Q: What does DFT-HSE06 give for the fluorine–hydrogen complex (F$_{\mathrm{i}}$–H$_{\mathrm{i}}$) in monoclinic HfO$_2$ (remark: F_i–H_i can rearrange into a lower defect; the host may rearrange around F_i(0); F_i can rearrange into a lower defect)?
A: The binding energy of the complex for neutral defects (> 0 is attractive) is 4.87 eV.